Crystal  Case  Method  Remark  Initial-state O 1s core-level binding energy shift relative to the O average in the defect-free film [eV]  O 1s binding energy shift in the initial-state approximation, relative to the same atom without the defect [eV]
low-density a-InGaZnO4 (ρ = 5.24 g/cm³)  O atom (bonded to 3 In and 1 Zn; 3.96 Å from the defect) at interstitial H (charge +1; as a hydroxyl; nearest metals In at 2.6 Å, Zn at 2.6 Å, Ga at 2.7 Å, In at 2.8 Å and Zn at 2.8 Å)  r2SCAN  not checked against measurements; a learned potential made the glass; without the cell's charged background, about 0.2 eV higher per unit of positive charge; with the core hole its sign may differ  -0.26  0.04